Calculated properties

| formula | case | method | remark | result |
|---|---|---|---|---|
| gaseous Fe(acac) | name: (acetylacetonato)iron | CCSD(T)//ωB97X-D3(BJ) | not checked against measurements | vertical detachment energy of the anion 0.79 eV |
| Sn in place of one Ti atom in the top plane of the Ti(0001) surface | - | RPBE on rescaled rev-vdW-DF2 geometries | the same calculation in rev-vdW-DF2 missed its lab check on pure metals; magnetic, but relaxed without spin | energy change on replacing one titanium atom with tin (source: solid α-tin, sink: solid titanium) -2.17 eV |
| reaction RuCp2* → Ru(Cp)* + (Cp)* on Al-terminated RuAl(100) precovered with 3.1 CH3CH(CH2)CH3 per nm² | surface cell area 1.61 nm² | RPBE//rev-vdW-DF2 | DFT didn't follow the whole path; the clean surface's value is doubtful | coverage-induced shift of the transition-state energy from its clean-surface value, both relative to the gas phase 2.15 eV |
| fluorinated wurtzite ZnO(0001), with 5.6 bridging F per nm² | C atom (in C2H3O2; bonded to 2 O and C) of reacted acetic acid (split into C2H3O2 (on Zn) and H (on F)), coverage 0.92 per nm² | r²SCAN ΔSCF on r²SCAN+rVV10 geometries | not checked against measurements; the slab has an unscreened polarization field; other products may be lower | initial-state contribution to the C 1s core-level shift relative to C bonded to 2 O and C in gas-phase AcOH 0.71 eV |
| the reaction CH3CH2I* → CH2CH2I* + H* on Ir(111) precovered with 1.9 (MeCp) per nm² | 1.61 nm² cell | rev-vdW-DF2 | not checked against measurements | energy of reaction with all species adsorbed separately -0.01 eV |
| CH3CHC_ad → CH2CHC_ad + H_ad on the (010) facet of ScSi terminated by both Sc and Si (axis lengths c < a < b) | - | r²SCAN+rVV10//rev-vdW-DF2 | not checked against measurements | energy of reaction with all species adsorbed separately 0.01 eV |
| (0001) face of β-Si3N4 carrying 6.0 Si–H and 6.0 NH per nm² | etch step (*N)2(*NH)SiH + HF(g) → (*N)(*NH)SiHF + *NH (HF breaking the Si-N back bond (to *N)), 1.50 nm² surface cell | HSE06-D3(BJ)//r²SCAN+rVV10 with a ωB97M-V cluster correction | r2SCAN+rVV10 missed its lab check on barriers | barrier height ΔE‡ above the adsorbed pre-reaction complex 0.96 eV; TS energy relative to isolated reactants 0.51 eV; reverse barrier 0.51 eV |
| zircon-type ZrSiO4 | Si vacancy, total magnetization (μB): 1 for q = -1, 0 for q = -2, metastable minimum for q = -2 | r2SCAN meta-GGA | one charge is never the lowest (negative U) | configuration coordinate displacement ΔQ for the -1/-2 transition 5.73 amu^½ Å; largest shift in atomic position between the relaxed -1 and -2 charge states 0.67 Å |
| amorphous indium gallium oxide with an atomic In:Ga ratio of 1:2 | O atom (bonded to 3 Ga; 2.98 Å from the defect) at interstitial H (charge +1; as a hydroxyl; nearest metals Ga at 2.5 Å, Ga at 2.6 Å, Ga at 2.8 Å, Ga at 2.9 Å and In at 3.1 Å) | r2SCAN meta-GGA | such values missed their lab check; a learned potential made the glass; includes a lasting rearrangement of the glass | ¹⁷O quadrupole coupling constant (C_Q) 5.11 MHz; quadrupole asymmetry parameter η 0.40 |
| amorphous gallium zinc oxide with an atomic Ga:Zn ratio of 1:5 | O atom (bonded to 5 Zn at 1.92 to 2.47 Å), non-defective cell, melt-quench realization 6 | LAK on r²SCAN geometries | such values missed their lab check; a learned potential made the glass; the sign means little, as η is near 1 | ¹⁷O quadrupole coupling constant (C_Q) 3.40 MHz |
| Ni/β-antimonene (adatom on a free-standing monolayer) | - | r²SCAN+rVV10 | depends on the cell's size; such values missed their lab check | transition level ε(1+/0) measured from the VBM -0.13 eV; transition level ε(1+/0) measured down from the CBM 1.63 eV; ε(+1/0) − E_vac -5.20 eV |
| SiH2Cl2 adsorbed on Si-terminated CoSi2(111) precovered with 3.4 acac per nm² | 1.49 nm² cell, acac: acetylacetonate | rev-vdW-DF2 | the surface itself rearranges; the layer rearranges into a lower form than its reference; an adsorbed state may be short-lived; the layer has a lower arrangement that the search missed | r_max(Cl–Si), adsorbate-internal bonds 2.06 Å; Si–H bond distance in the adsorbate 1.48 Å |